DFT results

DFT-PBE gives the (210) surface of Ir2P (space group Fm-3m) a surface energy σ of 1.86 J/m^2.
DFT-PBE gives the (110) surface of CeTh3 (space group Pm-3m) a surface energy σ of 1.48 J/m^2.
r2SCAN+rVV10 predicts that the (100) surface of PbMgI4 (space group P2/m) has a surface energy σ of 0.09 J/m^2.
DFT-r2SCAN gives a (10-13)-oriented surface of Ni2ZrAl (space group P6_3/mmc, #194) (NM calculation) a surface energy σ of 2.08 J/m^2.
DFT-r2SCAN predicts that a (111)-oriented surface of Ba3Rh7B6 (space group F222, #22) (alternate slab termination) has a surface energy σ of 1.08 J/m^2.
r2SCAN+rVV10 gives the (011) surface of CsCaAs (space group Pnma) a surface energy σ of 0.46 J/m^2.
r2SCAN+rVV10 predicts that a (010)-oriented surface of Ba3Nb8O13 (space group Cmmm, #65) (alternate slab termination) has a surface energy σ of 1.47 J/m^2.
DFT-r2SCAN gives a (010)-oriented surface of Sr2Pd2Cd (space group Immm, #71) a surface energy σ of 0.75 J/m^2.
DFT-PBE gives a (0001)-oriented surface of PdCu2 (space group P-3m1, #164) a surface energy σ of 1.35 J/m^2.
r2SCAN+rVV10 predicts that a (111)-oriented surface of Rb2Cd2O3 (space group C2/m, #12) has a surface energy σ of 0.48 J/m^2.
DFT-r2SCAN gives the (100) surface of PdP2 (space group C2/c) a surface energy σ of 1.13 J/m^2.
r2SCAN+rVV10 predicts that a (001)-oriented surface of UTiO5 (space group P222_1, #17) has a surface energy σ of 0.90 J/m^2.